silicon vacancy on the silicon/tungsten-terminated (110) face of WSi2 in the C11b structure, unreconstructed by r2SCAN + transition-state theory with r2SCAN vibrations (remark: this method missed its lab check on pure metals' adatoms; this ideal face wouldn't be stable in equilibrium; may not be converged with the cell's size) => log10 of the surface mass-transport diffusivity δD (cm³/s) at 100 °C along [-110], stoichiometric crystal -38.5, log10 of the surface mass-transport diffusivity δD (cm³/s) at 300 °C along [-110], stoichiometric crystal -28.7, log10 of the surface mass-transport diffusivity δD (cm³/s) at 400 °C along [-110], stoichiometric crystal -25.9